Simulation summary

Crystal & Symmetry & Functional & Result \\
\hline
Fr2NaCeI6 & Fm-3m & r²SCAN+U & nearest neighbours (Ce–I) 3.12 Å; nearest neighbours (Na–I) 3.13 Å; nearest neighbours (Fr–I) 4.42 Å \\
Zn2HgK3F9 & P-3m1, No. 164 & r²SCAN & mean Bader charge (K) 0.91 e; mean Bader charge (Hg) 1.31 e; mean Bader charge (Zn) 1.52 e; mean Bader charge (F) -0.79 e \\
Cu4Rh3 & I4/mmm, No. 139 & r²SCAN & shear modulus 75.5 GPa; Young's modulus 201 GPa; Poisson ratio 0.33; density 10.6 g/cm³; hydrostatic bulk modulus 199 GPa; universal anisotropy index 1.7 \\
MnTlCs2Cl6 & Fm-3m, No. 225 & r²SCAN+U+rVV10 & formation energy -1.7 eV per atom \\
Ba3GeO5 & R3m, No. 160 & r²SCAN & mean Bader basin volume (Ba) 25.8 Å³; mean Bader basin volume (Ge) 8.6 Å³; mean Bader basin volume (O) 17.6 Å³ \\
Ba3Li4P4 & Immm, No. 71 & r²SCAN shifted to the HSE06 gap & refractive index at long wavelengths 2.77; electronic permittivity 7.66; refractive index at 589 nm 3.10; birefringence at long wavelengths 0.062; birefringence at 589 nm 0.207; onset of direct absorption at 1 per μm 1.73 eV \\
Na4SnO4 (sodium orthostannate) & P-1, No. 2 & r²SCAN & elastic constant (C45) 1.8 GPa; elastic constant (C46) 0.4 GPa; elastic constant (C56) 2.2 GPa \\
Fe2Ba2OS2F2 & I4/mmm, No. 139 & r²SCAN & distance to the next valence band of its spin 0.12 eV \\
Ga2EuSe2S2 & Cccm, No. 66 & r²SCAN+rVV10 & volume 24 Å³ per atom \\
Ag2TlICl2 & P2_1/m, No. 11 & r²SCAN+rVV10 shifted to the HSE06 gap & refractive index at 589 nm (along b) 2.22; refractive index at 589 nm (at 34° from c) 2.23; refractive index at 589 nm (at 16° from a) 2.31 \\
ScPaSr2As4 & P2/m, No. 10 & r²SCAN+rVV10 & electrons per atom (filled shells, As 4p) 4.1; band centre from the valence band top (filled shells, As 4p) -1.67 eV \\
RbBBr3 & Pnnm & r²SCAN+rVV10 shifted to the HSE06 gap & refractive index at long wavelengths 1.81; electronic permittivity 3.28; refractive index at 589 nm 1.84; birefringence at long wavelengths 0.070; birefringence at 589 nm 0.076; Abbe number 37 \\
RhLiCs2Br6 & P-3m1, No. 164 & HSE & calculated least direct gap 2.95 eV; calculated band gap with spin-orbit coupling 2.86 eV \\
AlPd3Sr2Si4 & P-4m2, No. 115 & r²SCAN & states at the Fermi level per eV per atom of its element (Sr 4d) 0.32; states at the Fermi level per eV per atom of its element (Pd 4d) 0.21; states at the Fermi level per eV per atom of its element (Al 3p) 0.13; states at the Fermi level per eV per atom of its element (Si 3p) 0.41 \\
TaHfLaO6 & P-31c, No. 163 & r²SCAN & r2SCAN gap without the coupling 4.87 eV \\
TiCu4Zn & F-43m & r²SCAN & colour CIELAB (L*) 82; colour CIELAB (a*) 0.00; colour CIELAB (b*) -7; colour CIELAB (C*) 7 \\